When the reaction GeFI₃(g) → GeI₃(g) + F(g) is calculated with ωB97M-V//ωB97X-D3(BJ) (remark: not checked against measurements), the ΔE_diss(0 K) is 4.78 eV.
We ran PBE0-D3(BJ)//ωB97X-D3(BJ) on the reaction CoS₂(g) → CoS(g) + S(g) (remark: not checked against measurements; a ground state's spin is unsure) and found that its ΔE_diss(0 K) is 2.71 eV.
We ran r2SCAN-D4//ωB97X-D3(BJ) on vapor-phase W(C₆H₆)(CO)₂ splitting into neutral W(C₆H₆)(CO) and CO fragments (remark: not checked against measurements) and found that its ΔE_diss(0 K) is 2.78 eV.
When the gas-phase dissociation SiHFI2 → SiHFI + I is calculated with PBE0-D3(BJ)//ωB97X-D3(BJ) (remark: not checked against measurements), the ΔE_diss(0 K) is 3.13 eV.
When the gas-phase dissociation GaMe(CF3) → GaMe + CF3 is calculated with r2SCAN-D4//ωB97X-D3(BJ) (remark: not checked against measurements), the ΔE_diss(0 K) is 1.46 eV.
When the gas-phase dissociation Co(CO)(NO)(CNMe) → Co(CO)(CNMe) + NO (CNMe: methyl isocyanide) is calculated with PBE0-D3(BJ)//ωB97X-D3(BJ) (remark: not checked against measurements; the double hybrid and the other functionals disagree), the ΔE_diss(0 K) is 1.79 eV.
We ran ωB97M-V//ωB97X-D3(BJ) on the gas-phase dissociation RhCp(SMe2) → Rh(SMe2) + Cp (remark: not checked against measurements; a ground state's spin is unsure) and found that its ΔE_diss(0 K) is 3.07 eV.
We ran ωB97M-V//ωB97X-D3(BJ) on the gas-phase dissociation SbH2(iPr) → SbH(iPr) + H (remark: not checked against measurements) and found that its ΔE_diss(0 K) is 2.78 eV.
When the gas-phase dissociation CdBr2 → CdBr + Br is calculated with CCSD(T)//ωB97X-D3(BJ) (remark: not checked against measurements), the ΔE_diss(0 K) is 3.39 eV.
When the gas-phase dissociation VO(OMe)3 → V(OMe)3 + O is calculated with r2SCAN-D4//ωB97X-D3(BJ) (remark: not checked against measurements), the ΔE_diss(0 K) is 6.81 eV.
We ran r2SCAN-D4//ωB97X-D3(BJ) on the reaction ZnCl₂(NH₃)(g) → ZnCl(NH₃)(g) + Cl(g) (remark: not checked against measurements) and found that its ΔE_diss(0 K) is 4.61 eV.
We ran r2SCAN-D4//ωB97X-D3(BJ) on the gas-phase dissociation SeF3 → SeF2 + F (remark: not checked against measurements) and found that its ΔE_diss(0 K) is 3.01 eV.
We ran r2SCAN-D4//ωB97X-D3(BJ) on the gas-phase dissociation pyrazine → C4H3N2 (SMILES [c]1cnccn1) + H (remark: not checked against measurements) and found that its ΔE_diss(0 K) is 4.34 eV.
When vapor-phase SnF₄(PH₃) splitting into neutral SnF₄ and PH₃ fragments is calculated with PBE0-D3(BJ)//ωB97X-D3(BJ) (remark: not checked against measurements), the ΔE_diss(0 K) is 0.61 eV.
We ran B2GP-PLYP-D3(BJ)//ωB97X-D3(BJ) on the gas-phase dissociation SeCl(OiPr) → SeCl + OiPr (remark: not checked against measurements) and found that its ΔE_diss(0 K) is 2.44 eV.
We ran PBE0-D3(BJ)//ωB97X-D3(BJ) on the gas-phase dissociation TaCl4(NEt2) → TaCl3(NEt2) + Cl (remark: not checked against measurements) and found that its ΔE_diss(0 K) is 3.77 eV.
When the reaction SiF₃(OCH₂CF₃)(g) → SiF₂(OCH₂CF₃)(g) + F(g) is calculated with PBE0-D3(BJ)//ωB97X-D3(BJ) (remark: not checked against measurements), the ΔE_diss(0 K) is 6.72 eV.
When the gas-phase dissociation InCl3(py) → InCl3 + pyridine (py: pyridine) is calculated with B2GP-PLYP-D3(BJ)//ωB97X-D3(BJ) (remark: not checked against measurements), the ΔE_diss(0 K) is 1.51 eV.
When the gas-phase dissociation Ga(allyl)Me2 → GaMe2 + allyl is calculated with r2SCAN-D4//ωB97X-D3(BJ) (remark: not checked against measurements), the ΔE_diss(0 K) is 2.30 eV.
We ran CCSD(T)//ωB97X-D3(BJ) on the gas-phase dissociation HfEt(NMe2) → HfEt + NMe2 (remark: not checked against measurements; the spin-orbit correction may lower a closed shell slightly too much) and found that its ΔE_diss(0 K) is 4.13 eV.
We ran r2SCAN-D4//ωB97X-D3(BJ) on the reaction HfF₄(CO)(g) → HfF₃(CO)(g) + F(g) (remark: not checked against measurements) and found that its ΔE_diss(0 K) is 6.33 eV.
We ran ωB97M-V//ωB97X-D3(BJ) on the gas-phase dissociation Zr(OMe)4(OH2) → Zr(OMe)4 + H2O (remark: not checked against measurements) and found that its ΔE_diss(0 K) is 0.39 eV.
When Pd–OAc bond cleavage in gas-phase Pd(OAc) is calculated with PBE0-D3(BJ)//ωB97X-D3(BJ) (remark: not checked against measurements), the ΔE_diss(0 K) is 2.80 eV.
We ran CCSD(T)//ωB97X-D3(BJ) on the reaction CHClBrI(g) → CHClBr(g) + I(g) (remark: not checked against measurements) and found that its ΔE_diss(0 K) is 1.88 eV.
We ran B2GP-PLYP-D3(BJ)//ωB97X-D3(BJ) on the reaction AlH(PH₃)(g) → Al(PH₃)(g) + H(g) (remark: not checked against measurements) and found that its ΔE_diss(0 K) is 2.90 eV.
When the gas-phase dissociation SnH2(OMe)2 → SnH(OMe)2 + H is calculated with PBE0-D3(BJ)//ωB97X-D3(BJ) (remark: not checked against measurements), the ΔE_diss(0 K) is 2.92 eV.
We ran CCSD(T)//ωB97X-D3(BJ) on the gas-phase dissociation CoF4 → CoF3 + F (remark: not checked against measurements; some of this molecule's thresholds have a large triples correction) and found that its ΔE_diss(0 K) is 1.72 eV.
We ran CCSD(T)//ωB97X-D3(BJ) on the reaction LaOF(g) → LaF(g) + O(g) (remark: not checked against measurements) and found that its ΔE_diss(0 K) is 7.34 eV.
When vapor-phase CH₃CF₂CH₃ splitting into neutral CH₃CF₂ and CH₃ fragments (parent molecule: 2,2-difluoropropane) is calculated with CCSD(T)//ωB97X-D3(BJ) (remark: not checked against measurements), the ΔE_diss(0 K) is 4.08 eV.
We ran r2SCAN-D4//ωB97X-D3(BJ) on the reaction TiH₂Cl₂(g) → TiHCl₂(g) + H(g) (remark: not checked against measurements) and found that its ΔE_diss(0 K) is 2.36 eV.
When the gas-phase dissociation RhMe(CO)3 → RhMe(CO)2 + CO is calculated with ωB97M-V//ωB97X-D3(BJ) (remark: not checked against measurements), the ΔE_diss(0 K) is 1.39 eV.
We ran CCSD(T)//ωB97X-D3(BJ) on the reaction ICN(g) → CN(g) + I(g) (parent molecule: cyanogen iodide) (remark: not checked against measurements) and found that its ΔE_diss(0 K) is 3.25 eV.